Calculated properties

## Nb2LiO5 in Cmcm
r2SCAN results
elongation of the equilibrium crystal shape: 1.07
flatness of the Wulff construction: 1.04
largest {hkl} Wulff area fraction: 23 %
weighted surface energy of the Wulff shape: 0.90 J m⁻²
formation energy of a 5 nm nanoparticle: -2.662 eV/atom
degree of sphericity of the equilibrium crystal habit: 0.95

## CsPaO3 in P63/mmc
r2SCAN results
elongation of the equilibrium crystal shape: 1.34
flatness of the Wulff construction: 1
largest {hkl} Wulff area fraction: 56 %
weighted surface energy of the Wulff shape: 0.78 J m⁻²
formation energy of a 5 nm nanoparticle: -3.162 eV/atom
degree of sphericity of the equilibrium crystal habit: 0.93

## Ga4Hf2Mg2Sc5B16 in P-6m2
r2SCAN results
elongation of the equilibrium crystal shape: 1
flatness of the Wulff construction: 3.22
largest {hkl} Wulff area fraction: 62 %
weighted surface energy of the Wulff shape: 1.45 J m⁻²

## La4Ni3Ir in Imm2
r2SCAN results
elongation of the equilibrium crystal shape: 1.04
flatness of the Wulff construction: 1.34
largest {hkl} Wulff area fraction: 40 %
weighted surface energy of the Wulff shape: 0.85 J m⁻²
formation energy of a 5 nm nanoparticle: -0.243 eV/atom
degree of sphericity of the equilibrium crystal habit: 0.90

## Ni3Lu4Si3I in P-6m2
r2SCAN results
elongation of the equilibrium crystal shape: 1
flatness of the Wulff construction: 4.34
largest {hkl} Wulff area fraction: 68 %
weighted surface energy of the Wulff shape: 0.66 J m⁻²
formation energy of a 5 nm nanoparticle: -0.742 eV/atom
degree of sphericity of the equilibrium crystal habit: 0.66

## Sr3Cu2O6 in I4/mmm
r2SCAN results
remark: with most of the surface rearranged
elongation of the equilibrium crystal shape: 1
flatness of the Wulff construction: 1.27
weighted surface energy of the Wulff shape: 0.78 J m⁻²
formation energy of a 5 nm nanoparticle: -1.894 eV/atom
degree of sphericity of the equilibrium crystal habit: 0.90

## orthorhombic MoB
r2SCAN results
elongation of the equilibrium crystal shape: 1.01
flatness of the Wulff construction: 1.05
largest {hkl} Wulff area fraction: 58 %
weighted surface energy of the Wulff shape: 2.73 J m⁻²
formation energy of a 5 nm nanoparticle: -0.287 eV/atom
degree of sphericity of the equilibrium crystal habit: 0.91

## In3Bi3Se8 in R-3m
r²SCAN+rVV10 results
remark: with most of the surface rearranged
elongation of the equilibrium crystal shape: 1
flatness of the Wulff construction: 1.26
largest {hkl} Wulff area fraction: 43 %
weighted surface energy of the Wulff shape: 0.29 J m⁻²
formation energy of a 5 nm nanoparticle: -0.389 eV/atom
degree of sphericity of the equilibrium crystal habit: 0.92

## Zr2Sc2GeSi2Se in Pmmn
r2SCAN results
elongation of the equilibrium crystal shape: 1.02
flatness of the Wulff construction: 2.65
largest {hkl} Wulff area fraction: 55 %
weighted surface energy of the Wulff shape: 0.67 J m⁻²
formation energy of a 5 nm nanoparticle: -0.996 eV/atom
degree of sphericity of the equilibrium crystal habit: 0.74

## W5TiNaSi12N24 in Pm
r²SCAN+rVV10 results
elongation of the equilibrium crystal shape: 1.04
flatness of the Wulff construction: 10.44
weighted surface energy of the Wulff shape: 0.66 J m⁻²
degree of sphericity of the equilibrium crystal habit: 0.43

## Zn2BaO3 in Immm
r2SCAN results
elongation of the equilibrium crystal shape: 1.04
flatness of the Wulff construction: 1.21
largest {hkl} Wulff area fraction: 22 %
weighted surface energy of the Wulff shape: 0.91 J m⁻²
formation energy of a 5 nm nanoparticle: -1.936 eV/atom
degree of sphericity of the equilibrium crystal habit: 0.96

## TlCs2Br5 in Pnma
r²SCAN+rVV10 results
elongation of the equilibrium crystal shape: 1.1
flatness of the Wulff construction: 1.01
largest {hkl} Wulff area fraction: 33 %
weighted surface energy of the Wulff shape: 0.18 J m⁻²
formation energy of a 5 nm nanoparticle: -1.329 eV/atom
degree of sphericity of the equilibrium crystal habit: 0.93

## Sr5O4 in I4/m
r2SCAN results
elongation of the equilibrium crystal shape: 1
flatness of the Wulff construction: 1.06
largest {hkl} Wulff area fraction: 60 %
weighted surface energy of the Wulff shape: 0.43 J m⁻²
formation energy of a 5 nm nanoparticle: -2.472 eV/atom
degree of sphericity of the equilibrium crystal habit: 0.82

## BaO in Cmcm
r2SCAN results
elongation of the equilibrium crystal shape: 1.05
flatness of the Wulff construction: 5.6
largest {hkl} Wulff area fraction: 65 %
formation energy of a 5 nm nanoparticle: -2.596 eV/atom

## Ga9Ta6Ti24CsC18O6 in P-62m
r2SCAN results
elongation of the equilibrium crystal shape: 1
flatness of the Wulff construction: 10.10
largest {hkl} Wulff area fraction: 85 %
weighted surface energy of the Wulff shape: 0.51 J m⁻²

## Bi5Ir2O12 in C2/m
r2SCAN results
elongation of the equilibrium crystal shape: 1.12
flatness of the Wulff construction: 1.82
largest {hkl} Wulff area fraction: 39 %
weighted surface energy of the Wulff shape: 0.45 J m⁻²
formation energy of a 5 nm nanoparticle: -1.065 eV/atom
degree of sphericity of the equilibrium crystal habit: 0.85